First-principles data

We ran r2SCAN (VASP) on selenium occupying the silicon site at a triple Shockley fault with (5,3) stacking on the (0001) plane of SiC (space group No. 186) (4H polytype, Zhdanov notation read towards the Si face, charge state 0) and found that its relaxation volume far from the fault is 8.8 Å³.